DFT results

Calculations on TaNbC2 [P-6m2] (under +1.5% of biaxial strain in the (0001) plane) with TPSS yield a near-Fermi-level density of states (DOS, window half-width ≈ 0.4 eV) of 0.783 states/eV per atom.

Calculations on a sulfur-for-tellurium substitution in magnesium cadmium telluride (MgCdTe2) [P-4m2] (1 of 16 replaced) with PET-OMat-S (machine-learned potential) yield a ΔE_sub of -0.52 eV.

Calculations on Cd2Hg3SeTe4 [Imm2] with Stillinger-Weber (force field) (remark: without LO-TO splitting) yield a top zone-centre optical mode of 202 cm^-1.

With DFT (r2SCAN), we obtain for neutral antisite zirconium on the titanium sublattice (site 2 of 2) in hafnium zirconium titanium oxide (HfZrTi2O8) [P2] (supercell size: 24 atoms) an average outward displacement of the defect's nearest neighbors of 0.094 Å and a greatest distance moved by any host atom of 0.152 Å.

With DFT (LDA), we obtain for the (111) surface plane of L12 Fe3Ge (d_slab = 8.3 Å) a near-Fermi-level density of states (DOS, window half-width ≈ 0.2 eV) of 0.716 states/eV per atom, a spin polarisation of the electronic states near the Fermi level of -48.09 % and a maximum site-projected spin moment of 2.432 μ_B.

As measured, Cs2O (R-3m) has a formation enthalpy of -82.1 kcal/mol (298 K). With DFT (PBE), we obtain for cesium oxide (Cs2O) [R-3m] a formation enthalpy of -1.00 eV atom⁻¹.

With HSE06@PBE, we obtain for the (11-20) surface plane of 2H-CSi (H-capped slab of thickness 10.8 Å) a VBM depth below vacuum of 5.64 eV.

With MACE-MPA-0 (machine-learned potential), we obtain for InGaAl2Se6 [P1] a Hill-averaged shear modulus GH of 17.98 GPa, a VRH Young's modulus of 44.61 GPa, a largest normal-mode wavenumber at the simulation cell's Brillouin-zone center of 380.7 cm^-1, a mixing enthalpy with respect to Cc GaAlSe3 and Cc InAlSe3 of 2.485 meV per atom, a Poisson's ratio (Hill) of 0.240 and a longitudinal wave speed cL in a polycrystal of 3.480 km/s.

Calculations on a neutral N vacancy (next to 5 Nb and 1 Zr) in ZrTa2Nb3N6 [Cm] (36-atom cell, from the pure elements) with PET-MAD-S 1.6 (machine-learned potential) yield a ΔEf of 2.15 eV.

With SevenNet-l3i5+D3(BJ) (machine-learned potential), we obtain for LaY2ScO6 [R3] a Debye temperature from elastic constants of 455.9 K.

In experiments on In (tetragonal, In type, I4/mmm), the work function is 4.08 eV. Calculations on the (111) surface plane of In [Im-3m] (d_slab = 15.1 Å) with DFT (r2SCAN) yield a work function Φ of 3.98 eV.

Calculations on a neutral native oxygen interstitial in hafnium zirconium oxide (HfZr3O8) [I-42m] (24-atom host supercell, chemical potentials taken from the elemental phases) with DFT (PBEsol) (remark: doubtful: it includes the strain energy of another functional's geometry) yield a ΔEf of 1.37 eV.

With Stillinger-Weber (force field), we obtain for mercury zinc selenide (HgZnSe2) [P63mc] (remark: without LO-TO splitting) a top zone-centre optical mode of 317 cm^-1.

Calculations on titanium chromium tungsten nitride (Ti4CrWN6) [C2/m] with DFT (PBE) yield a mean separation ⟨d⟩ between chromium and its 6 closest neighbors of 2.093 Å and a mean separation ⟨d⟩ between tungsten and its 6 closest neighbors of 2.157 Å.

Calculations on O5S3Sn4 [P1] with DFT (PBE) yield a calculated bandgap of 0.23 eV.

In the lab, Te (hexagonal, P3121) shows a work function of 4.95 eV. Calculations on the (0001) surface plane of trigonal Te [P3121] (d_slab = 8.0 Å) with DFT (PBEsol) yield a work function Φ of 4.95 eV.